BaCaHf2O6 (Pmm2)
functional: PBE
me*: 0.65 m_e

SrBa2F6 (P-3m1), sheared by +2.25% between the [0001] and [11-20] axes
functional: PBEsol
me*: 0.49 m_e

Rb5AgTe3 (P-62m), at 1 GPa
functional: r2SCAN
me*: 0.28 m_e

ZrS2O6 (Pa-3)
functional: LDA
me*: 1.10 m_e

Mo4SSe7 (Pm), +2.4% [100] uniaxial strain
functional: rVV10
remark: doubtful
me*: 0.58 m_e

ScAsO4 (I-4)
functional: PBEsol
remark: doubtful
me*: 1.91 m_e

brookite TiO2 (Pbca), -3% [001] uniaxial strain
functional: LDA
remark: doubtful
me*: 1.61 m_e
lab value: unstrained TiO2 (anatase, I41/amd): electron mass = 1 m_e (smallest effective mass, slightly oxygen-deficient)

Al2AsSb (R3m)
functional: PW91
me*: 0.11 m_e